First-principles data

Si(100) (bare, buckled dimers, p(2×2)) vs. SiO₂ (amorphous, 4.1 OH nm⁻²), initial uptake of Si2H6 with no inhibitor, partial pressure of the precursor: 10 Pa by transition-state theory on r2SCAN+rVV10 (no better than guessing on published processes) (remark: this method missed its lab check on sticking probabilities; first steps on ideal surfaces, not a film's selectivity; one patch of a glass that a learned potential made; the slab has a lower form; this approach missed its lab check on selectivity) → log10 of the uptake rate on bare Si over that on SiO2 (400 °C) 11.0